Simulation summary

ScPb2SbO6 (space group P4/mmm) (at 6 GPa) was studied in CHGNet 0.3.0 (machine-learned potential), where its volume per atom equals 13.3 Å³/atom.